Calculated properties

formula & space group & method & mean atomic volume [A^3/atom] \\
\hline
Zr$_{3}$TiO$_{8}$ & I-42m & DFT-PBE & 11 \\